Q: What does DFT (r2SCAN) give for Ba₂OI₂ (Ibam, #72)?
A: The magnetic moment is 0.00 Bohr magnetons per atom.

Q: What does DFT (r2SCAN) give for TiCrSi (P6̄2m, #189)?
A: The magnetic moment is 0.43 Bohr magnetons per atom.

Task: estimate the DFT (r2SCAN) result for KPtTaTe₃ (Cmcm, #63).
Answer: magnetic moment 0.00 Bohr magnetons per atom

Q: What does r2SCAN+rVV10 give for RbKGe₂Cl₆ (Pc, #7)?
A: The magnetic moment is 0.00 Bohr magnetons per atom.

Q: What does DFT (r2SCAN) give for Sc2ZrSi2 (P4/mbm)?
A: The largest atom-resolved magnetic moment is 0.27 μ_B, the Js is 0.00 T, the abs(P(EF)) is 0.0 % and the min(E_non-FM) − EFM is -5 meV per magnetic atom.

Q: What does r2SCAN+rVV10 give for SnGe₄Te₅ (Cm, #8)?
A: The magnetic moment is 0.00 Bohr magnetons per atom.

Task: estimate the r2SCAN+U result for LaSc(BO3)2 (R-3).
Answer: formation enthalpy -3.38 eV/atom

Q: What does DFT (r2SCAN) give for GdZr2B6 (P6/mmm)?
A: The largest atom-resolved magnetic moment is 7.06 μ_B, the Js is 0.86 T, the abs(P(EF)) is 9 % and the min(E_non-FM) − EFM is 1 meV per magnetic atom.